Computed values

According to r²SCAN, the (211) TaNb6Ga surface (Pm-3) has an E_vac − E_F of 3.88 eV.
At the GGA-PBEsol level, the (201) Sc2Co5GaB2 surface (P4/mbm) (without spin polarization) shows an E_vac − E_F of 4.23 eV.